Computed values

With r²SCAN on HSE06 geometries, we obtain for Cr at a substitutional site (Cr_Ge) in diamond-cubic germanium [Fd-3m] (lattice fixed at experiment, 0 charge state, S = 1, symmetry close to Td) (remark: may be spin-contaminated) a net unpaired spin on all chromium atoms combined of 3.27 electrons and a net unpaired spin on all germanium atoms combined of -1.27 electrons.